Calculated properties

| crystal | symmetry | system | theory | remark | result |
|---|---|---|---|---|---|
| O adsorbed on clean Au(111), coverage 20.6 nm⁻² | - | 0.87 nm² cell | r2SCAN+rVV10 | a rebuilt layer, which a real surface needn't reach | q_Au from Bader analysis before modification, averaged over surface Au that will bond to 1 added O 0.03 e; mean net atomic charge (Bader) after modification, surface Au with 1 added O neighbours 0.18 e; starting mean length of the surviving Au–Au back bonds at surface Au to which 1 added O will be bonded 2.897 Å; final mean length of surviving Au–Au back bonds at surface Au coordinated by 1 added O 2.911 Å |
| the reaction CHCHCCH* → CHCCHC* + H* on Rh(100) | - | - | rev-vdW-DF2 | - | transition-state C–H bond length for the bond being broken 1.58 Å; magnitude of the imaginary vibrational wavenumber at the saddle point, slab kept rigid 768 cm^-1; net Bader charge on the adsorbate in the activated complex -0.60 e; zero-point energy contribution to the forward activation barrier -0.14 eV |
| amorphous In-Ga oxide (In:Ga = 2:1) | - | O atom (bonded to 1 In and 2 Ga; 3.15 Å from the defect) at an O vacancy holding one H (charge -1; as H on metal; the missing O was bonded to 2 In and 2 Ga; nearest metals In at 1.9 Å, Ga at 1.9 Å, Ga at 2.1 Å, In at 2.6 Å and Ga at 3.5 Å) | r2SCAN | such values missed their lab check; a learned potential made the glass; metals trap two of the electrons, and in HSE06 such forms are almost never as stable as charge +1 | C_Q (e²qQ/h) of ¹⁷O 3.63 MHz; electric field gradient asymmetry parameter 0.34 |
| gas-phase proton-transfer reaction Ti(OH)Cl₃ + H₂O → Ti(OH)₂Cl₂ + HCl | - | - | CCSD(T)//ωB97X-D3(BJ) | the same calculation in ωB97M-V missed its lab check on transition metals' reaction enthalpies | heat of reaction ΔH at 298 K 15.2 kJ mol⁻¹ |
| short-circuited TaC(111)/Hf₀.₅Zr₀.₅O₂(001)/TaC(111) capacitor with a polar Pca2_1 film and Ta-terminated electrodes | - | 8 cation planes thick, ordered alloy, rock-salt TaC strained to fit the film, abrupt single-domain model, polarization counted from cubic fluorite, polarized from bottom to top, with one O moved from the film's outermost layer into the electrode at the top interface, one per 79 Å², neutral cell, planes counted from the interface that the polarization points away from | r2SCAN+rVV10 | not checked against measurements; an electrode reconstructed; the defect may be spread over several sites | g(EF) for cation layer 7 0.0050 per eV per cation; g(EF) for cation layer 8 0.11 per eV per cation |
| amorphous multicomponent oxide with In, Ga and Zn cations in a mole ratio of 10:1:1 | - | In atom (bonded to 6 O at 2.08 to 2.38 Å), defect-free, quenched sample 6 | r2SCAN | such values missed their lab check, which had only other elements; a learned potential made the glass | ¹¹⁵In NMR quadrupolar coupling parameter C_Q -239 MHz; electric field gradient asymmetry parameter 0.61 |
| clean Cu(111) | - | C atom (in a molecule with no bond to the surface; bonded to 3 H and C) of intact adsorbed Si(nPr)Cl3, coverage 1.14 per nm² | r2SCAN+rVV10 | at best metastable, as a reacted form is lower | C-H bond length (min) 1.09 Å; longest C–H bond 1.10 Å; r(C-C) 1.52 Å; height h above the top non-H atom of the adsorbate-free slab 3.5 Å |
| amorphous Si₃N₄ surface terminated with 4.3 NH₂ and 4.3 NH groups per nm² | - | band of the Si-N stretch of NH2 bonded to Hf and Si (one mode per cell) at the reacting site after the step N-H* + HfCl4 → N-HfCl3* + HCl, 1.2 nm² cell | PBEsol | not checked against measurements; one small patch, and a learned potential made the glass; the product may have lower forms; rough, from few k-points | infrared intensity per cell, sum of the two in-plane polarizations 23 km/mol |
| ZrO2 | P42/nmc | La on Zr's site | HSE06 | - | La off-site displacement, q = +1 0.06 Å |
| aqueous-phase attack of the OH⁻ ion that cleaves the Si–N bond of SiF₃-NHSiF₃ (a cluster representing silicon nitride) | - | 3 further explicit waters, etchant at 1 mol/L, associative path | PBE0-D3(BJ)/SMD//B3LYP-D4 | this method missed its lab check; in ωB97M-V/SMD it lies below a neighboring minimum, so is no barrier from that side | Gibbs free energy change ΔG on going from the separated reactants to the second TS (Si–O bond formation) at 25 °C -52.9 kJ mol⁻¹ |
| amorphous indium zinc oxide with an atomic In:Zn ratio of 5:1 | - | O atom (neighbours In at 2.13 Å (which has 5 O), In at 2.13 Å (6 O), In at 2.17 Å (4 O), Zn at 2.21 Å (5 O); 2.9 Å from the defect) at an O vacancy with one H 2.3 Å away (charge 0; as H on metal; the missing O was bonded to 3 In; the metals nearest to the vacant site are In at 1.9 Å, In at 2.1 Å, In at 2.2 Å, In at 2.9 Å and In at 3.3 Å) | LAK on r2SCAN geometries | a learned potential made the glass; it may ionize in a larger cell; this form is never the stable one in HSE06 | s contribution to the local spin moment in the PAW sphere 0.005 electrons; p-projected spin density integrated over the atomic PAW sphere 0.046 electrons |
| AlN(0001) with 75 % F coverage relative to top-layer Al | - | reaction Al* + F* + C2H6(g) → Al(C2H5)* + HF(g) at a top Al atom (originally bonded to 3 N and 3 F), 1.33 nm² cell | rev-vdW-DF2//r2SCAN+rVV10 | not checked against measurements; the polar slab has an unscreened field | ΔE_rxn for the ligand-uptake step 1.82 eV |